According to PBEsol, the RuP(100) surface (#62) (8.2 Å film) has a vacuum work function of 4.99 eV. At the PBE level, the (001) surface of CoCuTe4 (P21/c) (6.3 Å film) shows a vacuum work function of 4.58 eV. At the PBEsol level, a (001) film of CrB (about 7 Å thick, with V for the outermost Cr) shows a vacuum work function of 4.12 eV. According to HSE06, the Pb₂SnSe₃(100) surface (#71) (10.7 Å film) (remark: doubtful: the step to a band edge, which was taken from another method's bands, may not hold here) has a vacuum work function of 4.20 eV. According to r2SCAN, the LaNiBN(100) surface (#129) (7.5 Å film) has a vacuum work function of 2.92 eV. At the PBE level, a substitutional I impurity at the Te site (site 3 of 3) in a sheet of Hf₂Te₃S₃ (under +1% of biaxial strain in its plane, 1 in 12) shows a vacuum work function of 4.84 eV. At the r2SCAN level, the Sc₂In₂AlN₅(100) surface (#12) (9.1 Å film) shows a vacuum work function of 5.13 eV. At the r2SCAN level, the TaNbC₂(112̄0) surface (#187) (7.4 Å film) shows a vacuum work function of 4.12 eV. According to WC, the (100) surface of LiFeP (P4/nmm) (3.7 Å film) has a vacuum work function of 4.04 eV. According to r²SCAN+SOC, the TiZnTe₄(100) surface (#10) (17.7 Å film) has a vacuum work function of 5.16 eV. According to PBEsol, the AgZn₂(101̄0) surface (#194) (4.4 Å film) (remark: doubtful) has a vacuum work function of 4.41 eV. According to PBEsol, a (100) film of CaBGeP (about 8 Å thick (on the ordered crystal's own axes), with Pb for the outermost Ge) has a vacuum work function of 3.65 eV. At the PBEsol level, the TiPtSi₂(100) surface (#31) (4.0 Å film) shows a vacuum work function of 4.63 eV. At the LDA level, a (100) film of TaTiSi₂ (about 10 Å thick (on the ordered crystal's own axes)) shows a vacuum work function of 4.31 eV. According to PBE, the (10-10) surface of NiAs-type VP (P63/mmc) (5.3 Å film) has a vacuum work function of 4.86 eV. According to PBE, the tetragonal BaNi₂As₂(100) surface (8.2 Å film) has a vacuum work function of 3.52 eV. According to r2SCAN, the LiAg₃(0001) surface (#194) (11.7 Å film) has a vacuum work function of 4.02 eV. According to LDA, the B1 YS(001) surface (10.9 Å film) has a vacuum work function of 2.82 eV. At the PBEsol level, the Hf₂CN(110) surface (#123) (9.1 Å film) shows a vacuum work function of 2.84 eV. According to vdW-DF, the Mg₄Sb₂O(001) surface (#139) (14.4 Å film) has a vacuum work function of 4.14 eV. At the LDA level, the (100) surface of Mn2Sb (P4/nmm) (3.9 Å film) (remark: not the ground state) shows a vacuum work function of 4.29 eV. According to PBE+D3, As substituting for Te in a sheet of Sb2Se2Te (14.3% As) has a vacuum work function of 5.44 eV. According to PBEsol, the Hf₂Ge(101) surface (#140) (6.2 Å film) has a vacuum work function of 3.53 eV. According to PBEsol, the (100) surface of Au5CuSn6 (C2/m) (19.8 Å film) has a vacuum work function of 4.65 eV. According to PBE, the ZrV₂N₃(101̄0) surface (#164) (7.8 Å film) has a vacuum work function of 4.42 eV. According to PBEsol, a (110) film of AlCu (about 8 Å thick, with Ni for the outermost Al) has a vacuum work function of 4.66 eV. According to RPBE, the WTiC₂(112̄0) surface (#187) (7.2 Å film) has a vacuum work function of 4.09 eV. According to PBE, the (100) surface of TaNbN2 (Imm2) (4.4 Å film) has a vacuum work function of 4.00 eV. At the LDA level, the hexagonal close-packed La(101̄0) surface (15.9 Å film) (remark: doubtful: the k-mesh, or the interpolation on it, may be too coarse) shows a vacuum work function of 3.19 eV. As measured, La (α, hexagonal, P63/mmc) has a work function of 3.5 eV. At the revPBE level, the hcp Al(101̄0) surface (12.4 Å film) shows a vacuum work function of 3.99 eV. In experiments on Al (Fm-3m), the work function is 4.25 eV (clean surface in vacuum). According to BLYP, the (100) surface of Li2Mg (Cmcm) (9.8 Å film) has a vacuum work function of 2.53 eV. At the PBE level, a substitutional Sb impurity at the Te site (6-fold site) in a sheet of Bi₂Te₃ (1 in 21) shows a vacuum work function of 5.27 eV.